Computed values

## amorphous InGaZnO4 of low density (5.24 g/cm³), In atom (neighbours O at 2.02, 2.07, 2.11 and 2.17 Å; nearest metal Zn at 3.25 Å; 4.5 Å from the defect) at an O vacancy (charge +1; the missing O was bonded to 1 Ga and 3 Zn; nearest metals Ga at 1.8 Å, Zn at 2.5 Å, Zn at 2.5 Å, Zn at 2.7 Å and Zn at 3.7 Å)
DFT-r2SCAN results
remark: not checked against measurements; a learned potential made the glass; this method's Ga and In couplings were 30 to 70% too small in two measured radicals; the isotropic part lacks core polarization; this form is never the stable one in HSE06
isotropic ¹¹⁵In hyperfine coupling: 60.8 MHz
principal ¹¹⁵In hyperfine value (smallest in size): 59.6 MHz
principal ¹¹⁵In hyperfine value (middle in size): 59.9 MHz
principal ¹¹⁵In hyperfine value (largest in size): 62.8 MHz